Simulation summary

With ωB97M-V without VV10//ωB97X-D3(BJ), we obtain for gaseous MgBr(NH2) (name: amidobromomagnesium) a dipole moment of 2.08 D.

With transition-state theory on optB88-vdW//r²SCAN+rVV10, we obtain for the reaction OH* + CF3C2H4SH → C3H4F3S* + H2O on amorphous HfO2 with 6.7 OH per nm² (1.19 nm² cell, gas at 10 Pa) (remark: r2SCAN+rVV10 missed its lab check on sticking probabilities; one patch of a glass that a learned potential made; with estimated vibrations) a log10 k_fwd (k_fwd in s⁻¹, adsorbed reactant) at 250 °C of 12.3.

Calculations on an In atom (bonded to 4 O; 2.60 Å from the defect) at interstitial H (charge -1; as a hydroxyl; nearest metals In at 2.6 Å, In at 2.8 Å, In at 2.8 Å, In at 2.9 Å and Ga at 3.0 Å) in amorphous oxide of In and Ga in the atomic ratio 3:1 with r2SCAN meta-GGA (remark: such values missed their lab check, which had only other elements; a learned potential made the glass; the structure isn't a minimum in HSE06; it may ionize in a larger cell; metals trap two of the electrons, and in HSE06 such forms are almost never as stable as charge +1; includes a lasting rearrangement of the glass) yield a C_Q(¹¹⁵In) of -259 MHz and a η (EFG) of 0.05.

With transition-state theory on r²SCAN+rVV10 with PBEsol's prefactor, we obtain for a single Cu adatom at a close-packed Cu(100) step with Ru occupying half of the edge sites in alternation (remark: this method missed its lab check on barriers; the added element's arrangement is assumed; the prefactor is assumed, and may be tenfold off) a per-path rate constant for interlayer exchange down the step at 25 °C of 7e+06 s⁻¹, a per-path rate constant for interlayer exchange down the step at 100 °C of 9.9e+07 s⁻¹, a per-path rate constant for interlayer exchange down the step at 250 °C of 2e+09 s⁻¹ and a per-path rate constant for interlayer exchange down the step at 400 °C of 1.1e+10 s⁻¹.

Calculations on gaseous W(NO) (name: nitrosyltungsten) with ωB97M-V//ωB97X-D3(BJ) (remark: a ground state's spin is unsure; spin-contaminated) yield a ground state multiplicity M of 4.

With DFT (PBEsol), we obtain for randomly placed interstitial B atoms in Mo (Im-3m) (6.0 per 100 lattice sites) a minimum B–B nearest-neighbor distance of 2.83 Å, a minimum B–Mo nearest-neighbor distance of 1.97 Å and a minimum Mo–Mo nearest-neighbor distance of 2.44 Å.

Calculations on Ru on Nb's site in amorphous NbN (mean over sites) with PBEsol on r²SCAN geometries (remark: not checked against measurements; a learned potential made the glass; the electronic state varies in some hops; sites were chosen for an easy hop of the host's atom) yield an energy barrier for hopping into an adjacent Nb vacancy of 1.22 eV and a vacancy-mechanism activation energy referenced to Nb self-diffusion, ΔEm − Eb with Eb positive for attraction of -0.26 eV.

With r²SCAN ΔSCF on r²SCAN+rVV10 geometries, we obtain for an O atom (in C7H6O; bonded to C, and to Si of the surface) of reacted benzaldehyde (inserted into a surface Si-Si bond) on Si(100)-(2×1), with one Cl on each dimer atom (coverage 0.85 per nm²) (remark: not checked against measurements; other products may be lower) a core-level O 1s binding-energy shift (relative to O bonded to C in gaseous benzaldehyde) of -0.12 eV, an initial-state part of the O 1s shift (relative to O bonded to C in gaseous benzaldehyde) of 1.77 eV and a final-state (screening) part of the O 1s shift (relative to O bonded to C in gaseous benzaldehyde) of -1.89 eV.